DFT results

When ordered MoSi0.5Ge1.5 (space group No. 8) is calculated with PBEsol, the lowest zone-center optical phonon frequency (negative if imaginary) is 156.3 cm-1, the λ is 0.125 and the conduction-electron mean free path at 300 K is 18.99 nm.
When Ca2TaO3 (space group C2/m) (on the lattice of Ca2VO3) is calculated with TASK (remark: doubtful: a missing or small moment may come from starting with too little spin, or none), the density of states N(E) averaged over approximately EF ± 0.4 eV is 0.253 states/eV per atom.
We ran SevenNet-l3i5 (machine-learned potential) on Hf2TiAlC4 (space group No. 47) and found that its lowest zone-center optical phonon frequency (negative if imaginary) is 125.9 cm-1.
We ran PBEsol on MgLaCu2 (space group No. 225) (+1.2% (111) biaxial strain) and found that its density of states N(E) averaged over approximately EF ± 0.2 eV is 0.766 states/eV per atom, its ⟨vF⟩ is 4.091 10⁵ m/s and its half-trace of the in-plane stress tensor (compression negative) is 0.573 GPa.